Simulation summary

With r²SCAN+rVV10, we obtain for S adsorbed on clean Au(100), coverage 11.9 nm⁻² (cell area 1.34 nm²) (remark: a rebuilt layer, which a real surface needn't reach) a mean Bader charge of added S bonded to 3 Au of -0.32 e and a d(S-Au), mean for added S bonded to 3 Au of 2.313 Å.
Calculations on the Hf–Sr complex (HfAl–SrLa) in rhombohedral lanthanum aluminum oxide (R-3c) (lowest-energy configuration for each charge state) with DD-r²SCAN (remark: rough, as the host's stress is far from linear; not checked against measurements) yield a relaxation volume (charge state +1, electron reservoir at the VBM) of 16.6 Å^3 and a defect relaxation volume in charge state +1 at E_F = E_CBM of 15.2 Å^3.
Calculations on the aqueous cleavage of the Ta-O bond of TaO(OH)2-OTaO(OH)2 (a cluster model of Ta2O5) by water (1 further explicit water, in pure water, hydrolysis) with ωB97M-V/C-PCM//B3LYP-D4 (remark: this method missed its lab check; rough, as its top isn't a saddle; the metal has fewer neighbors than in many solids, so may react far more easily than its film; the metal may hold too few waters; ωB97M-V's barriers on metals are below measured ones; forms with a further bridge, which can be much lower, were left out) yield a ΔG‡(25 °C, largest rise from reactants or any earlier minimum) of 91.3 kJ/mol and a log10 of the Eyring rate constant per bond (s⁻¹) in pure water at 25 °C of -3.2.
Calculations on the Σ7(321)[-111] symmetric tilt GB of CsCl-type RuAl with Co replacing Al (solute concentration per unit boundary area: 1.0 nm⁻²) with PBEsol (remark: not checked against measurements) yield an E_seg at the most stable site vs. the same site type in bulk RuAl (negative if bound) of -0.56 eV.
With r²SCAN+rVV10, we obtain for initially bare 4H-SiC(11-20), after adsorbing 11.2 F per nm² (1.07 nm² cell) (remark: a rebuilt layer, which a real surface needn't reach) a N_broken (back bonds, per cell) of 9.
Calculations on N migration by the interstitial mechanism in Ti2AlC (P63/mmc) (in the slowest direction, along [001]) with PBEsol + harmonic transition-state theory on rescaled r²SCAN geometries and vibrations (remark: not checked against measurements; most of the impurity would be trapped at vacancies, so a measured diffusivity would be lower; reaching this path from the most stable site may cost more) yield a log₁₀[D(100 °C)/(m² s⁻¹)] of -50.2, a log₁₀[D(400 °C)/(m² s⁻¹)] of -30.0, a log₁₀[D(800 °C)/(m² s⁻¹)] of -20.7, an Arrhenius activation energy E_a of diffusion at 400 °C of 3.35 eV and a log₁₀[D₀/(m² s⁻¹)] at 400 °C of -5.0.
With r²SCAN+rVV10, we obtain for a near-interface Al-O bond (regular, non-defective) in the Al2O3/Ge(001) stack (0.9 Å into the amorphous Al2O3 from interface 1, the upper (001) face of Ge against Al2O3, total charge 0, reaction: Al-O + H2O → Al-OH + H-O) (remark: one path at one site in one model; an end point may not be fully relaxed; the end is hardly a minimum; the climb out of an intermediate well exceeds this barrier; more than one step, with one saddle converged; not checked against measurements) a reverse barrier of 0.01 eV.
With r2SCAN, we obtain for the O–vacancy complex (O(i)–V(Ti)) in Al2Ti (Cmmm) (in the setting with a < b) (remark: not checked against measurements) a ΔE_f relative to the most stable O site (Al-rich limit set by E_f = 0 for a native defect) of 0.04 eV, a ΔE_f relative to the most stable O site (Ti-rich limit set by E_f = 0 for a native defect) of 1.58 eV and a formation energy above that of the most favorable O site, for chemical potentials at the middle of their allowed range of 0.81 eV.
Calculations on a vacant Si site near the interface between a SiO2 overlayer and Si0.75Ge0.25(110) constrained to the in-plane lattice of Si (Si0.75Ge0.25 side of interface 1, d = 8.7 Å, NN = 3 Ge + 1 Si) with HSE06 (remark: one site in one model) yield an integrated spin density in charge state -3 of 1 μB, a shortest interatomic distance across the vacant site, Si-Ge, for charge state q = -3 of 2.98 Å and a largest local magnetic moment by Hirshfeld analysis, on Si, charge state -3 of 0.27 μB.
With r²SCAN on r²SCAN+rVV10 geometries, we obtain for intact adsorbed SiF2 on non-crystalline HfO2 carrying 6.7 OH per nm² of surface (θ = 0.84 nm⁻²) (remark: one small patch, and a learned potential made the glass) a vacuum level (VL) shift due to the adsorbate, referenced to the adsorbate-free surface of 0.84 eV.
Calculations on V_Ga near the Al2SiO5/GaN(0001) interface (depth 4.1 Å in GaN, interface 2 = N-polar (000-1) GaN meeting Al2SiO5, 4 N nearest neighbours) with HSE06 (remark: one site in one model; the defect moves or rebonds away from this site) yield an integrated spin density in charge state +2 of 1 μB, a d(N–N), shortest across the vacancy in the +2 charge state of 1.43 Å and a largest local magnetic moment by Hirshfeld analysis, on N, charge state +2 of 0.58 μB.
With r2SCAN, we obtain for CuBe (Pm-3m) (under uniaxial tension along [110], all other stress components relaxed) (remark: not checked against measurements; in r2SCAN an instability sets in before the peak) an engineering tensile strain at peak stress of 22.5 %.
With LAK with a full core hole on r²SCAN geometries, we obtain for an O atom (neighbours Zn at 1.94 Å (which has 4 O), Zn at 1.95 Å (4 O), Zn at 2.09 Å (5 O), In at 2.15 Å (5 O)) in In-Zn-O in the amorphous phase (In:Zn at. ratio 1:5) (no defects, quench #4, broadening = 1 eV, energy calibrated to expt. ZnO peak) (remark: not checked against measurements; a learned potential made the glass) a peak absorption cross section at the oxygen K edge (1st peak out of 2) of 0.80 Mb and a maximum cross-section σ_max of O K-edge absorption peak 2 of 2 of 0.86 Mb.
With r²SCAN-D4//ωB97X-D3(BJ), we obtain for the gas-phase ion-pair formation e⁻ + GaCl2(iPr-amd) → GaCl(iPr-amd)⁺ + Cl⁻ + e⁻ (iPr-amd: N,N'-diisopropylacetamidinato) (remark: not checked against measurements) a thermochemical threshold E_th(0 K) of 6.89 eV.
Calculations on the Hf–H complex (Hf(Ge)–H(i)) in α-quartz germanium oxide (P3121) (charge 0, spin 1/2, about C1 symmetry, nucleus: Ge with 4 O at 1.76 to 2.18 Å, with the most spin) with PBEsol on HSE06 geometries (remark: this charge is never the stable one) yield a C_Q(⁷³Ge) of 19.8 MHz and a site spin magnetisation (Voronoi-cell integration) of 0.364 electrons.
With PBEsol ΔSCF on r²SCAN+rVV10 geometries, we obtain for a C atom (in a molecule with no bond to the surface; bonded to O and 2 C; one of 4 alike) of intact adsorbed Ni(acac)2 on SiO2(101) (α-cristobalite, single SiOH: 4.9 nm⁻²) (θ = 0.61 nm⁻²) (remark: its lab check passed, but had no case like this; less sure, as electrons probably drifted into a level that the hole pulls down) a BE(C 1s) relative to E_vac of the surface prior to adsorption (single-line experimental calibration) of 292.45 eV.
With HSE06, we obtain for the Y–vacancy complex (YAl–VN) in wurtzite aluminium nitride (P63mc) (charge 0, spin 1/2, about Cs symmetry, nucleus: Al with 4 N at 1.88 to 1.93 Å, 4.78 Å from the atom with the most spin) (remark: the isotropic part lacks core polarization) an isotropic ²⁷Al HFCC of 9.66 MHz and a b(²⁷Al) = (A_∥ − A_iso)/2 of 1.05 MHz.
With binary-encounter-Bethe (BEB) theory on G0W0 levels//ωB97X-D3(BJ), we obtain for gaseous Mg(O2CH) (name: (formato)magnesium) (remark: not checked against measurements) a position of the maximum in the electron ionisation cross-section of 74 eV.
Calculations on Zr on Ga's site next to a vacancy of O in β-Ga2O3 (C2/m) (on the Ga site with 6 O neighbours at a mean 2.00 Å and the O site with 3 Ga neighbours at a mean 1.87 Å, net spin 0 μB at charge +1 and 1 μB at charge 0) with HISS + one-dimensional multiphonon theory with HSE06 coupling (remark: the pair isn't bound at some charges; other routes probably dominate; such values missed their lab check badly, and real capture can be far faster) yield a direct multiphonon electron capture cross-section at 300 K, charge state +1 of 3.9e-20 cm².
With ωB97M-V/C-PCM//B3LYP-D4, we obtain for the aqueous cleavage of the Si-N bond of Si(NH2)2(OH)-N(SiH3)2 (a cluster model of silicon nitride) by HF with HCl (3 further explicit waters, etchant at 1 mol/L, its parts already together, an alternative to the lowest path found, associative path) (remark: this method missed its lab check; ωB97M-V's Si-N barriers are far below those from measured etch rates) a ΔG‡(25 °C, largest rise from reactants or any earlier minimum) of 60.9 kJ/mol.
Calculations on an O atom (neighbours Zn at 1.84 Å (which has 4 O), Zn at 1.88 Å (4 O), Zn at 1.89 Å (4 O); 3.46 Å from the defect) at an O vacancy holding one H (charge -1; as H on metal; the missing O was bonded to 4 Zn; nearest metals Zn at 1.6 Å, Zn at 1.8 Å, Zn at 2.1 Å, Zn at 2.3 Å and Zn at 3.1 Å) in amorphous Ga-Zn oxide (Ga:Zn = 1:5) with HSE06 on r²SCAN geometries (remark: such values missed their lab check; a learned potential made the glass; it may ionize in a larger cell; metals trap two of the electrons, and in HSE06 such forms are almost never as stable as charge +1) yield a ¹⁷O C_Q of 4.75 MHz and an electric field gradient asymmetry parameter of 0.18.
Calculations on a C atom (in C4H10AlO; bonded to 3 H and C, and to Cu of the surface) of reacted AlMe2(OiPr) (split into C4H10AlO (on Cu and O) and CH3 (on O)) on bare Cu2O(111) (coverage 0.81 per nm²) with PBEsol ΔSCF on r²SCAN+rVV10 geometries (remark: not checked against measurements; another termination may be more stable; the surface is metastable, as it has a lower form; includes a rearrangement of the slab; other products may be lower) yield a chemical shift of the C 1s binding energy against C with 3 H and one C as neighbours in the free AlMe2(OiPr) molecule of -0.04 eV.
With HSE06 on r²SCAN geometries, we obtain for α-Ga2O3 (R-3c) with a 6.25% Hf fraction on the Ga sublattice (2.6×10²¹ cm⁻³) (non-SOC calculation, ordered array of neutral impurities, host at its undoped r2SCAN lattice constants) (remark: this method missed its lab check) a theoretical ΔE_g (undoped host, same electron density, jellium background) of -0.249 eV, an electron optical effective mass (undoped host, same electron concentration, jellium background) of 0.492 m_e and a bare free-carrier plasmon energy of the impurity-free host with the same number of added electrons in jellium of 2.70 eV.
With r²SCAN molecular dynamics, we obtain for a recoiling Al atom in AlAs (F-43m) (bonded to 4 As, 144-atom cell at 0 K, kicked along [0.27 -0.77 1], 48° from pointing at a bonded neighbour, on a line that passes 1.0 Å from the Al atom 3.9 Å ahead, one trajectory after a recoil of 10.9 eV) a PKA kinetic energy at t = 35.69 fs of 4.27 eV, a PKA kinetic energy at t = 55.44 fs of 1.78 eV, a PKA kinetic energy at t = 83.64 fs of 0.67 eV, a PKA kinetic energy at t = 122.59 fs of 0.65 eV, a PKA kinetic energy at t = 181.03 fs of 0.30 eV and a PKA kinetic energy at t = 273.56 fs of 0.13 eV.
With LDA, we obtain for a bilayer of PtSSe (S-Pt-Se from the bottom) on HfS2 midway between AbC AcB and AbC BaC stacking (sites lettered from the bottom, anions in capitals, strained to a common lattice) (remark: not checked against measurements) a total energy minus that of the AbC AcB-stacked structure of 21.48 meV per unit cell, an interlayer spacing d (between the facing atomic planes) of 2.918 Å and an out-of-plane potential difference (top minus bottom, in vacuum) of 582.0 mV.
With transition-state theory on RPBE with PBEsol's prefactor, we obtain for a single manganese adatom at the B-type step edge, with its triangular microfacet, on palladium (111) (remark: the same calculation in r2SCAN+rVV10 missed its lab check on barriers; the slab's magnetism may be an artefact; the prefactor is assumed, and may be tenfold off) an exchange rate per path for step descent at 25 °C of 2.2e+09 s⁻¹, an exchange rate per path for step descent at 100 °C of 8.8e+09 s⁻¹, an exchange rate per path for step descent at 250 °C of 4.4e+10 s⁻¹ and an exchange rate per path for step descent at 400 °C of 1.1e+11 s⁻¹.
Calculations on the Be–vacancy complex (BeGa–VAs) in cubic gallium(III) arsenide (spin state with total moment 0 μB for defect charge 0 and 1 μB for defect charge -1, metastable form of the defect at charge 0) with r2SCAN (remark: one charge is never the lowest (negative U); one vibration describes it poorly; such barriers missed their lab check, and real ones can be far lower) yield a classical electron capture barrier at charge 0 from the configuration coordinate diagram of 0.06 eV and an E_b (Marcus), electron capture, q = 0 of 0.05 eV.
Calculations on a Ga atom (bonded to 4 O; 3.95 Å from the defect) at interstitial H (charge -1; as H on metal; nearest metals In at 1.8 Å, In at 1.9 Å, Ga at 2.8 Å, In at 3.1 Å and In at 3.4 Å) in In-Ga-O in the amorphous phase (In:Ga at. ratio 3:1) with r2SCAN (remark: such values missed their lab check; a learned potential made the glass; usually not the lowest form at this charge) yield a nuclear quadrupole coupling constant C_Q of ⁷¹Ga of 22.4 MHz and an electric field gradient asymmetry parameter of 0.15.
With r2SCAN, we obtain for Pd replacing Al (PdAl) in CuAu-I GaAlAs2 (atomically ordered alloy) (remark: the spin is unsure) a number of unpaired electrons in the -2 charge state of 1 and a local magnetic moment on the Pd atom in charge state -2, within its PAW sphere of 0.35 μB.
Calculations on an In atom (bonded to 6 O at 2.12 to 2.34 Å) in a-InGaZnO (In:Ga:Zn = 4:1:1) (melt-quench model no. 6, without defects) with r²SCAN with semicore states (remark: such values missed their lab check, which had only other elements; a learned potential made the glass) yield a C_Q (e²qQ/h) of ¹¹⁵In of -208 MHz.
With PBEsol, we obtain for polar orthorhombic (Pca21) HfO2 with Y on 3.12% of the cation sites and P on 3.12% of the cation sites (stress-free, one quasi-random Hf30YPO64 cell, uniform polarization reversal with oxygen crossing the cation planes, through Pbcm) (remark: the same calculation in r2SCAN+rVV10 missed its lab check; real films switch at far lower fields) an ideal coercive field from the steepest point of the switching energy profile, forward of 32.7 MV/cm and an E_c (intrinsic, max. path slope, backward) of 36.1 MV/cm.
With r²SCAN+rVV10//rev-vdW-DF2, we obtain for BHF2(a) → BF2(a) + H(a) on the Rh(100) facet (remark: the same calculation in rev-vdW-DF2 missed its lab check; no saddle was found on the path) a top of the proposed energy profile, referenced to the adsorbed reactant of 0.00 eV and an apparent activation energy along the proposed path, relative to the reactant in the gas phase of -0.14 eV.